ωB97M-V//r2SCAN+rVV10 run on amorphous-state AlOF, reaction Al* + 3 F* + 2 pyridine(g) → Al vacancy + AlF3(py)2(g) (py = pyridine) at a top Al atom (originally bonded to 4 F and 2 O), restructured surface, 1.39 nm² supercell (remark: not checked against measurements; one site of one small amorphous model) finished: overall reaction energy per atom removed = 2.62 eV
HSE06 run on wurtzite OZn in P63mc, #186, Vac_Zn-H_i associate, charge 0, spin 1/2, about C1 symmetry, nucleus: Zn with 4 O at 1.94 to 2.00 Å, 2.0 Å from the atom with the most spin, the higher in isotropic coupling's size of 2 such finished: quadrupole coupling eQVzz/h of ⁶⁷Zn = 17.4 MHz, field-gradient asymmetry η = 0.29, net spin on the atom (in its Voronoi cell) = 0.006 electrons, net s spin on the atom (in its PAW sphere) = -0.005 electrons, net p spin on the atom (in its PAW sphere) = -0.006 electrons, net d spin on the atom (in its PAW sphere) = 0.017 electrons
r2SCAN ΔSCF on r2SCAN+rVV10 geometries run on bare, unpassivated (001) surface of the C54 polymorph of TiSi2, surface Ti atom (bonded to 8 Si, and to F of the adsorbate; level with the adsorbate-free surface's top heavy atom) beside intact adsorbed HF, areal coverage of 0.64 per square nanometer (remark: its lab check passed, but had no case like this; the thin slab distorts; the surface is metastable, as it has a lower form) finished: core-level Ti 2p3/2 binding-energy shift (relative to the substrate's own line) = 0.65 eV, initial-state part of the Ti 2p3/2 shift (relative to the substrate's own line) = 1.02 eV, final-state (screening) part of the Ti 2p3/2 shift (relative to the substrate's own line) = -0.37 eV
r2SCAN+rVV10 run on PSG with a 1:8 P:Si atomic ratio (modeled as Si32P4O74), reaction P=O + NH3 → P(NH2)-OH of one molecule with one P=O bond, at one 1.45 Å double bond between the attacked P (bonded to 4 O) and O (bonded to 1 P), selected for its low transition state (remark: the glass is a bond-switching model) finished: calculated gap of the cell at Γ (before the molecule comes) = 5.85 eV, calculated gap of the cell at Γ (with the molecule beside it, before it reacts) = 5.81 eV, calculated gap of the cell at Γ (at the transition state) = 5.02 eV, calculated gap of the cell at Γ (in the product) = 5.08 eV
r2SCAN-D4//ωB97X-D3(BJ) run on gas-phase ion-pair formation e⁻ + Ru(EtCp)Et(CO) → Ru(EtCp)(CO)⁺ + C2H5⁻ + e⁻ (remark: not checked against measurements) finished: thermochemical threshold energy at 0 K = 9.64 eV
r2SCAN run on amorphous 2:2:1 indium-gallium-zinc oxide, O atom (bonded to 2 In and 1 Ga; 2.88 Å from the defect) at interstitial H (charge +1; as a hydroxyl; nearest metals Ga at 2.4 Å, In at 2.5 Å, Ga at 2.7 Å, Ga at 2.8 Å and In at 3.2 Å) (remark: not checked against measurements; a learned potential made the glass; without the cell's charged background, about 0.2 eV higher per unit of positive charge; with the core hole its sign may differ) finished: initial-state O 1s binding-energy shift (relative to its element's mean in the defect-free film) = -0.26 eV, initial-state O 1s binding-energy shift (relative to the same atom without the defect) = -0.32 eV
CCSD(T)//ωB97X-D3(BJ) run on dissociative attachment process e + WO2 → O + WO⁻ in the gas phase (remark: not checked against measurements; some of this molecule's thresholds have a large triples correction) finished: thermochemical threshold energy at 0 K = 5.78 eV
scalar-relativistic Hartree-Fock run on pair of neutral Fe and Cu atoms in vacuum, lowest electronic state found, relative to the separated-atom limit (remark: not checked against measurements) finished: interaction energy (1.2 Å apart) = 35.34 eV, interaction energy (1.3 Å apart) = 22.87 eV, interaction energy (1.4 Å apart) = 15.16 eV, interaction energy (1.5 Å apart) = 10.23 eV, interaction energy (1.6 Å apart) = 6.975 eV, interaction energy (1.8 Å apart) = 3.230 eV
rev-vdW-DF2 run on S_Pd in free-standing monolayer penta-PdS2 (remark: not checked against measurements) finished: formation energy when neutral (from α-S and fcc Pd) = 1.71 eV, formation energy when neutral (S-rich) = 1.13 eV, formation energy when neutral (Pd-rich) = 2.00 eV
harmonic transition-state theory on optB88-vdW//rev-vdW-DF2 run on bond scission in SiI3N(C(CH3)(NCH(CH3)2))(CH(CH3)2)* giving iPr-amd* + SiI3* on CoSi(100) with mixed Co/Si termination, iPr-amd: N,N'-diisopropylacetamidinate (remark: the same calculation in rev-vdW-DF2 missed its lab check on barriers; only an estimate, as no saddle converged) finished: log10 of the backward rate constant in s⁻¹ (300 °C, per site at unit coverages) = -15.6, log10 of the reaction probability per collision from the gas (300 °C) = 0.0
PBEsol run on Pt2 cluster on Pt(111), prior to any reaction with the substrate (remark: the same calculation in r2SCAN+rVV10 missed its lab check) finished: energy of the heaped or upright form less the flat-lying form = 2.16 eV
harmonic transition-state theory on optB88-vdW//rev-vdW-DF2 run on the reaction Al(C2H5)(acac)* → Al(acac)* + C2H5* on Al-terminated θ-CuAl2(001), acac: acetylacetonate (remark: the same calculation in rev-vdW-DF2 missed its lab check on barriers) finished: log10 of the forward rate constant in s⁻¹ (200 °C) = 0.6, log10 of the forward rate constant in s⁻¹ (300 °C) = 2.8, log10 of the forward rate constant in s⁻¹ (400 °C) = 4.3
r2SCAN run on interstitial H at the coincidence interface of Al3Sc(111) with N-terminated TiN(111), one solute atom per 0.87 nm², matched at 1:4 surface cells, rotated by 0°, TiN strained by -3.4% and -3.4% (remark: this method missed its lab check; an idealized interface, with no sites tried inside the TiN; the conductor would break within itself first) finished: Rice-Wang change in the work of separation per solute atom (negative if embrittling) (solute on the TiN fracture surface) = -1.36 eV, change in the work of separation per area (solute on the TiN fracture surface) = -0.25 J/m²
r2SCAN+rVV10 run on amorphous Ta2O5 with 4.7 OH per nm², reaction HfCpCl3 → Hf(C5H5)Cl2* + Cl* (HfCpCl3 = trichloro(cyclopentadienyl)hafnium), 1.27 nm² cell (remark: one patch of a glass that a learned potential made; the slab has a lower form) finished: length of the new Hf-O bond in the product = 1.97 Å, length of the new Cl-Ta bond in the product = 2.53 Å
rev-vdW-DF2 run on Nb(CH3)3Cl2 on Si-terminated NbSi2(10-12) finished: zero-point energy change on adsorption = 0.1 eV, net Bader charge on the adsorbate = -1.12 e, work function change on adsorption (one adsorbate per 1.53 nm²) = -0.12 eV, highest harmonic wavenumber of the adsorbate = 3030 cm-1
r2SCAN run on O-site F dopant in low-density a-InGaZnO4 (5.24 g/cc), O position with first-shell Ga at 1.81, 1.85 Å and Zn at 2.01 Å in the undefected host, E_F at the CB minimum, (1/2)F2 and (1/2)O2 as energy references (remark: a learned potential made the glass; not checked against measurements; one site in one model; may include the glass's own relaxation; the ion has left its site, so it's more like an interstitial near a neutral vacancy) finished: formation energy (charge -1) = 1.14 eV
HSE06 on r2SCAN geometries run on amorphous 4:1:1 indium-gallium-zinc oxide, In atom (bonded to 6 O; 3.93 Å from the defect) at an O vacancy (charge +2; the missing O was bonded to 2 In and 1 Ga; nearest metals In at 2.1 Å, In at 2.2 Å, Ga at 2.2 Å, In at 3.2 Å and In at 3.9 Å) (remark: such values missed their lab check, which had only other elements; a learned potential made the glass) finished: quadrupole coupling C_Q of ¹¹⁵In = -301 MHz
r2SCAN run on amorphous Ga-Zn oxide (Ga:Zn = 1:1), O atom (bonded to 2 Ga and 1 Zn; 2.86 Å from the defect) at an O vacancy holding one H (charge -1; as H on metal; the missing O was bonded to 2 Ga and 2 Zn; nearest metals Ga at 1.5 Å, Ga at 1.6 Å, Zn at 1.9 Å, Zn at 2.4 Å and Zn at 2.9 Å) (remark: such values missed their lab check; a learned potential made the glass; metals trap two of the electrons, and in HSE06 such forms are almost never as stable as charge +1) finished: quadrupole coupling C_Q of ¹⁷O = 4.59 MHz, field-gradient asymmetry η = 0.27
ωB97X-D3(BJ) run on gaseous La(SH)2⁻, singlet, anion of: bis(sulfanyl)lanthanum (remark: a ground state's spin is unsure) finished: La-S distance (center to ligand) = 2.715 Å, S-La-S angle = 135 degrees
rev-vdW-DF2//r2SCAN+rVV10 run on clean W(110), methoxo(methyl)bis(methylcyclopentadienyl)hafnium adsorbed on a full inhibitor layer of trimethoxy(propyl)silane (bound by Si(nPr)(OMe)3 → SiC5H13O2* + CH2O* + ½ H2; 2.0 per nm²), supercell area of 1.48 nm² (remark: not checked against measurements) finished: molecular adsorption energy (negative if bound) = -1.01 eV
PBEsol run on Au (fcc) Σ=3 asymmetric tilt boundary, GB planes (441)/(225), rotation axis [1-10] (remark: the same calculation in r2SCAN missed its lab check; sensitive to the k-points) finished: grain boundary energy = 0.209 J/m²
r2SCAN-D4/SMD//B3LYP-D4 run on Si-Sn bond oxidation in an aqueous medium with HO2⁻ as the oxidant (SiGeSn represented by a SiH3-SnH3 cluster), stepwise oxidation mechanism, 3 additional explicit waters, etchant concentration 1 mol/L (remark: this method missed its lab check) finished: Gibbs energy of the reactant complex relative to the separated reactants (25 °C) = 18.2 kJ/mol, Gibbs energy of the first transition state relative to the separated reactants (Si-O forms, 25 °C) = 30.7 kJ/mol, Gibbs energy of the intermediate relative to the separated reactants (adduct, 25 °C) = 14.5 kJ/mol, Gibbs energy of the second transition state relative to the separated reactants (Sn-O forms, Si-Sn breaks, O-O breaks and H transfer, 25 °C) = 11.3 kJ/mol, Gibbs energy of the product complex relative to the separated reactants (25 °C) = -405.4 kJ/mol
r2SCAN on r2SCAN+rVV10 geometries run on bare β-Si3N4(0001), C atom (in C3H8N; bonded to 3 H and N) of the adsorbed product of the step Hf(NEtMe)4 → Hf(NEtMe)3* + NEtMe*, coverage 0.67 per nm² (remark: the surface is metastable, as it has a lower form; the product may have lower forms) finished: Bader charge of C (ground state) = 0.34 e, Bader charge of C (with the core hole, counting its charge) = -0.78 e, adsorbate's gain of Bader electrons with the core hole (which overstates the charge transfer) = 0.16
r2SCAN+rVV10 run on GaN(0001) with 75% of the surface Ga atoms terminated by OH and 25% by H2O, after adsorption of 1.9 HF/nm², cell area 1.05 nm² (remark: the polar slab has an unscreened field; the starting surface has a lower form) finished: shift of the vacuum level from the unmodified surface (against the potential deep in the slab) = 0.48 eV